DFT-LDA predicts that the point defect Pd(Mg) in MgB4 (space group Pnma) (1 out of 8) (remark: doubtful: it includes the strain energy of another functional's geometry) has a substitution energy of 2.07 eV.

DFT (PBEsol) predicts that the point defect v(Al)^{×} (next to 8 Al and 4 V) in VMn2Al5 (space group I4/mmm) (32-atom supercell, referenced to the pure elements) has a formation energy of 1.69 eV.